r²SCAN predicts that LiMgO4Rh [Imma, no. 74] has an effective mass of electrons of 10.00 m0. r²SCAN predicts that KVO2(SO4)·3H2O [P21, no. 4] has an effective mass of electrons of 5.90 m0. r²SCAN gives BeKO4P [Pna21, no. 33] an effective mass of electrons of 0.56 m0. r2SCAN+rVV10 gives Pu2Se6Tl2U [C2/m, no. 12] an effective mass of electrons of 2.50 m0. r2SCAN+rVV10 predicts that K3NdSm2Se6 [C2/m] has an effective mass of electrons of 0.53 m0. r²SCAN predicts that PtCrHfO6 [P42nm] has an effective mass of electrons of 3.50 m0. r2SCAN+rVV10 predicts that CeCl2GeY [P3m1, no. 156] has an effective mass of electrons of 0.41 m0. r²SCAN gives Ba4O18Sb3Sr2Y3 [P1, no. 1] an effective mass of electrons of 0.46 m0. r²SCAN gives YZnAsS [R-3m] an effective mass of electrons of 0.16 m0. r2SCAN+rVV10 gives Cd2HgSSe2 [Cmc21, no. 36] an effective mass of electrons of 0.08 m0. r²SCAN predicts that 1:2 ordered perovskite Ba3CaNb2O9 has an effective mass of electrons of 1.00 m0. r2SCAN+rVV10 predicts that KNaTeCl6 [P312] has an effective mass of electrons of 2.00 m0. r²SCAN gives FrK2CoO2 [I4/mmm] an effective mass of electrons of 0.60 m0. r²SCAN predicts that CoFeRh4S8 [F-43m, no. 216] has an effective mass of electrons of 0.99 m0. r²SCAN predicts that O5Sr2W [C2/c, no. 15] has an effective mass of electrons of 1.00 m0. r2SCAN+rVV10 gives FrH4Rb3 [I4/mmm, no. 139] an effective mass of electrons of 0.50 m0. r2SCAN+rVV10 predicts that ordered Mg0.5Hg0.5SnAs2 [I-4, no. 82] has an effective mass of electrons of 0.03 m0. r2SCAN+U gives FeGaLi2O4 [P2/m, no. 10] an effective mass of electrons of 2.30 m0. r²SCAN predicts that O4PtSn [P2/m, no. 10] has an effective mass of electrons of 0.45 m0. r²SCAN gives perovskite CuF3K [I4/mcm, no. 140] an effective mass of electrons of 3.20 m0. r2SCAN+rVV10 gives C20H14OS [P21/m, no. 11] an effective mass of electrons of 11.00 m0. r²SCAN predicts that Ba6Nd2Ti4O17 [P63/mmc] has an effective mass of electrons of 5.30 m0. r²SCAN gives B2BaF8 [R-3m, no. 166] an effective mass of electrons of 0.61 m0. r²SCAN predicts that La2O7Si2 [P1, no. 1] has an effective mass of electrons of 5.90 m0. r2SCAN+rVV10 gives CsS3TbZn [Cmcm, no. 63] an effective mass of electrons of 0.64 m0. r2SCAN+rVV10 predicts that C18H20N4O8 [P-1, no. 2] has an effective mass of electrons of 3.20 m0. r²SCAN gives Ca4ReN5 [I4] an effective mass of electrons of 3.00 m0. r2SCAN+rVV10 gives SeTeW [P-6m2, no. 187] an effective mass of electrons of 0.47 m0. r2SCAN+rVV10 predicts that C9H10EuN3O9 [P-1, no. 2] has an effective mass of electrons of 19.00 m0. r2SCAN+rVV10 predicts that Li2Rb2S4Ti [P42/mcm, no. 132] has an effective mass of electrons of 2.10 m0. r²SCAN gives CoSbTe [P213, no. 198] an effective mass of electrons of 1.60 m0. r²SCAN gives Gd2MoO6 [I-42m, no. 121] an effective mass of electrons of 3.50 m0.